DFT results

[PBEsol+U+SOC] Ru2Si2U [I4/mmm, #139] (remark: not the ground state): net magnetic moment μ = 0.25 Bohr magnetons per atom